Simulation summary

[RPBE//rev-vdW-DF2] bimolecular surface step between Ir(acac)* and O* on Ir(100) that yields Ir* + CH3C(O)2CHC(CH3)O*, acac: acetylacetonate (remark: this method puts whole depositions too far uphill): energy of reaction with all species adsorbed separately = 0.52 eV
[rev-vdW-DF2] NiCl_ads → Ni_ads + Cl_ads on Ni2Al3(10-11), Al-terminated (remark: this method puts whole depositions too far uphill): energy of reaction with all species adsorbed separately = 0.13 eV
[PBE0-D3(BJ) on r²SCAN+rVV10 geometries] La2Hf2O7 glass, reaction Hf-O + H2 → Hf-H + H-O of one molecule with one Hf-O bond, lowest found in a search over such bonds (remark: the same calculation in r2SCAN+rVV10 missed its lab check on reaction energies; a learned potential made the glass; the search is unsure in glasses with a metal; the energy may include a settling of the glass): reaction energy ΔE referenced to the isolated molecule and the bare glass, negative if favorable = -0.19 eV
[optB88-vdW//rev-vdW-DF2] reaction H2* → 2 H* on Si-terminated NiSi2(111) precovered with 15.6 Si per nm², 1.15 nm² cell (remark: not checked against measurements): energy of reaction with all species adsorbed separately = -0.28 eV
[rev-vdW-DF2] the reaction CH3CH2OH* → CH3CHOH* + H* on Rh(111) precovered with 1.9 (EtCp) per nm², 1.57 nm² cell (remark: not checked against measurements): energy of reaction with all species adsorbed separately = -0.08 eV
[r²SCAN on r²SCAN+rVV10 geometries] amorphous SiO2 with one OH group to six Si (modelled as Si36O75H6), reaction Si-OH + HBr → Si-Br + H2O of one molecule with one Si-OH bond, at one 1.61 Å bond picked for a low transition state, with the attacked Si bonded to 4 O, and the leaving O to 1 H and 1 Si at an angle of 125° to the bond (remark: the same calculation in r2SCAN+rVV10 missed its lab check on reaction energies; the glass is a bond-switching model): energy of reaction (referenced to the free gas and pristine glass, with the byproduct desorbed to the gas phase, negative when favorable) = 0.71 eV
[r²SCAN+rVV10] β-Si3N4(0001) with 6.0 NH2 and 6.0 NH per nm², reaction N-SiHCl2* + H → N-SiCl2* + H2 (hydrogen abstraction by a radical; following N-H* + SiHCl3 → N-SiHCl2* + HCl; the grafted Si is bonded to one NH of the surface), 1.50 nm² cell (remark: not checked against measurements): reaction energy from separated reactants to separated products = -0.70 eV, energy change on going from infinitely separated reactants to surface-bound products, before any desorb = -0.75 eV, desorption energy E_des of the gaseous product = 0.05 eV
[HSE06-D3(BJ)//r²SCAN+rVV10] chlorinated rutile TiO2(110), with 2.6 terminal Cl and 2.6 bridging Cl per nm², etch step *TiCl2 + HF(g) → *TiCl2-F + H (on 1 O), where F is shared with Ti (HF splitting its H-F bond), at a site where one Ti atom starts bonded to O at 1.83, O at 1.84, O at 1.96, O at 2.01, Cl at 2.47, Cl at 2.50 Å, 1.15 nm² cell (remark: not checked against measurements; includes the strain of a crowded layer; other bonds change too; sensitive to the slab's thickness; the product isn't quite the equation's): reaction energy relative to the separated reactants = -0.75 eV